With DFT (r2SCAN), we obtain for Li2YScSe2S2 (space group No. 10) a mean atomic volume of 20.6 Å3/atom.
With r²SCAN-L, we obtain for Au2Al (space group Cmc21) a mean atomic volume of 17.5 Å3/atom.